Calculated properties

Formula  Space group  Functional  Lowest plasmon [eV]
CoNiP  F-43m  r2SCAN  21.84